Calculated properties

compound	symmetry	system	method	remark	result
SrCa<sub>2</sub>Al	-	slab model of the (110) surface, thickness: approx. 8 Å, indexing: ordered cell, substitution: Sc for outermost Ca	HSE06 hybrid DFT	-	theoretical band gap 0.00 eV
NiCO<sub>5</sub>	P1, No. 1	two-dimensional structure, layer count 2	r2SCAN meta-GGA	doubtful: the run may have ended in a false, metastable or unconverged electronic or spin state	largest spin moment on one atom 1.435 μB
Cs<sub>6</sub>Li<sub>6</sub>Fe<sub>6</sub>AsS<sub>11</sub>	P1, No. 1	-	r2SCAN meta-GGA	-	lattice constant a 8.148 Å; lattice constant b 9.630 Å; lattice constant c 9.665 Å
Ca<sub>2</sub>Hf<sub>2</sub>Ge<sub>2</sub>O<sub>9</sub>Cl	P1, No. 1	pair in the middle configuration	PET-MAD-S 1.6 (machine-learned potential)	-	interaction energy of the pair (negative for attraction) 0.035 eV
Mg2YGa4	C2/c	(100) surface, 8.1 Å film	HISS	doubtful: it includes the strain energy of another functional's geometry	surface energy 1.02 J/m2
Hf<sub>2</sub>TiGe<sub>2</sub> (1 0 0) surface	P4/mbm, No. 127	slab thickness = 10.3 Å	HSE06 hybrid DFT	-	density of states within about 0.2 eV of the Fermi level 0.623 states/eV per atom
BaPbZr<sub>2</sub>O<sub>6</sub>	Cm, No. 8	neutral hydrogen at an interstitial site (H<sub>i</sub>), 30-atom simulation cell, with respect to the elemental phases	HSE06 hybrid DFT	doubtful: it includes the strain energy of another functional's geometry	formation energy 1.67 eV
MnAs<sub>2</sub>F<sub>12</sub>	P-1, No. 2	-	HSEsol	-	magnetic moment 0.33 μB/atom